Computed values

Calculations on a neutral v(Al) center (10-fold site) in RuCuAl4 (space group No. 166) (24-atom cell) with DFT (PBEsol) yield an electronic density of states near the Fermi level (within about 0.4 eV) of 0.441 states/eV per atom.
With HSE06@PBE, we obtain for the (001) surface of α-cristobalite GeO2 (space group P41212) (11.0 Å film) an electron affinity of 5.84 eV.
Calculations on a (010) slab of CaSb2 (calcium diantimonide) (about 9 Å thick) with DFT (PBEsol) (remark: doubtful) yield an electronic density of states near the Fermi level (within about 0.2 eV) of 0.490 states/eV per atom.
Calculations on the (001) surface of galena (PbS) (space group Fm-3m) (12.0 Å film) with WC yield a surface energy γ of 0.29 J/m2.
With DFT (PBEsol), we obtain for a (10-10) slab of K2RhF6 (potassium hexafluororhodate(IV)) (about 10 Å thick, with Rb for the outermost K) a work function of 4.86 eV.
With HSE06 hybrid DFT, we obtain for TaMo3S5Se3 (space group No. 156) (remark: doubtful) a max. atomic spin moment m_s of 0.026 Bohr magnetons.
Calculations on a neutral v(N) center (next to 4 Sc and 2 Y) in YScN2 (space group No. 59) (32-atom cell) with r2SCAN meta-GGA yield a mean radial displacement of the defect's first coordination shell (positive outward) of 0.086 angstrom and a greatest distance moved by any host atom of 0.118 angstrom.
Calculations on a neutral v(N) center in half-Heusler lithium zinc nitride (48-atom cell, from the pure elements) with PBE+D3 (remark: doubtful: it includes the strain energy of another functional's geometry) yield a ΔE_f of 3.39 eV.
Calculations on Ge2Si3C3Sn2 (space group P3m1) with DFT (PBEsol) yield a formation enthalpy of 0.43 eV/atom.
With DFT (PBE), we obtain for a neutral v(Ga) center in In3GaN4 (space group No. 156) (32-atom cell) a mean radial displacement of the defect's first coordination shell (positive outward) of 0.328 angstrom and a greatest distance moved by any host atom of 0.329 angstrom.
Calculations on InGaAsSb (space group No. 160) with DFT (PBE) yield an electronic density of states near the Fermi level (within about 0.2 eV) of 0.115 states/eV per atom.
Calculations on a neutral v(C) center (site 3 of 6) in SnSi5C6 (space group No. 8) (36-atom cell) with revPBE yield a calculated largest energy gap near the Fermi level of 0.732 eV and a calculated E_LUMO − E_HOMO of 0.000 eV.
Calculations on a sheet of H2ZnO2 (space group P-3m1) (4 layers) with r²SCAN+D3(BJ)-ATM yield an energy of cleavage of 0.57 J/m2.
Calculations on K2Na3CuSb2 (space group R3m) with DFT (PBEsol) yield a hole effective mass m_h* harmonically averaged over directions of 0.433 m_0, a highest Γ-point phonon frequency of the simulation cell of 245.9 cm-1 and a K5CuSb2–Na5CuSb2 mixing energy (R-3m endmembers as reference) of -17.04 meV atom⁻¹.
With r2SCAN meta-GGA, we obtain for SrCu2Sb2 (100) (space group No. 129) (9.0 Å film) a work function of 4.08 eV.
With HSE06 hybrid DFT, we obtain for a Ba(La) center in La2GaAlO6 (space group No. 148) (1 in 6) (remark: doubtful) a total spin moment m_s of the cell of 1 Bohr magnetons and a max. atomic spin moment m_s of 0.196 Bohr magnetons.
With rev-vdW-DF2, we obtain for Ge2Si (100) (space group No. 31) (3.9 Å film, hydrogen-capped) an electron affinity of 2.91 eV.
With DFT (PBEsol), we obtain for a neutral v(O) center in periclase (magnesium monoxide) (32-atom cell) a mean radial displacement of the defect's first coordination shell (positive outward) of 0.013 angstrom and a greatest distance moved by any host atom of 0.013 angstrom.
Calculations on the (110) surface of rock-salt HfN (space group Fm-3m) (9.5 Å film) with DFT (PBEsol) yield an electronic density of states near the Fermi level (within about 0.2 eV) of 0.400 states/eV per atom.
Calculations on a neutral v(N) center (site 4 of 4) in TiMoN2 (space group No. 156) (32-atom cell) with DFT (PBEsol) yield an electronic density of states near the Fermi level (within about 0.4 eV) of 0.539 states/eV per atom.
With DFT-LDA, we obtain for a neutral Va(V) center in VW2N3 (space group No. 155) (24-atom cell) an electronic density of states near the Fermi level (within about 0.4 eV) of 0.325 states/eV per atom.
With DFT (PBEsol), we obtain for IrCu5 (100) (space group No. 12) (6.3 Å film) an electronic density of states near the Fermi level (within about 0.2 eV) of 0.623 states/eV per atom.
With DFT (PBE), we obtain for Al3InSb4 (space group No. 215) a formation enthalpy of -0.15 eV/atom.
With DFT-LDA, we obtain for the (001) surface of SiGe (space group C2/c) (11.1 Å film, hydrogen-capped) an IP of 4.92 eV.